Calculated properties

Crystal	Symmetry	Method	Calculated band gap [eV]
V₂Ti₄C₃N₃	#156	DFT (PBEsol)	0.00